[r2SCAN + T-matrix and Boltzmann transport] 4H-SiC, Pd-for-Si substitution (Pd_Si), 4H polytype, hexagonal (h) Si site, charge -1, 3 unpaired electrons, no free-carrier scattering, 1e20 defects/cm³ (remark: this method missed its lab check on dopants that give free carriers; the defect's scattering is probably a little low; leaves out scattering by the defect's spin or reorientation): in-plane (⊥ c) lattice thermal conductivity at 300 K = 170 W/(m·K), lattice contribution to the thermal conductivity in the c direction at 300 K = 148 W/(m·K)
[PBEsol (partly with r2SCAN force constants) + T-matrix and Boltzmann transport] Si, As on a lattice site (As_Si), charge +1, no free-carrier scattering, 1e20 defects/cm³ (remark: the same calculation in r2SCAN missed its lab check on dopants that give free carriers): phonon thermal conductivity at 300 K with the defect's mass mismatch but unchanged force constants = 85.7 W/(m·K), lattice thermal conductivity at 300 K with defect scattering from force-constant changes only = 126 W/(m·K)
[r2SCAN + T-matrix and Boltzmann transport] ZnInGaO₄ (R3m), B-for-In substitution (B_In), ordered model, neutral, B relaxed off the site, like an interstitial beside a vacancy, 1e20 defects/cm³, averaged over directions (remark: this method missed its lab check; the real, disordered material conducts heat much less well): phonon thermal conductivity at 300 K with the defect's mass mismatch but unchanged force constants = 22.9 W/(m·K), lattice thermal conductivity at 300 K with defect scattering from force-constant changes only = 17.0 W/(m·K)
[HSE06 (partly with r2SCAN force constants) + T-matrix and Boltzmann transport] GaP, Ta-for-Ga substitution (Ta_Ga), neutral, 2 unpaired electrons, 1e20 defects/cm³ (remark: the same calculation in r2SCAN missed its lab check; leaves out scattering by the defect's spin or reorientation; from a small supercell, whose images affect the defect strongly): phonon thermal conductivity at 300 K with the defect's mass mismatch but unchanged force constants = 39.4 W/(m·K), lattice thermal conductivity at 300 K with defect scattering from force-constant changes only = 69.2 W/(m·K)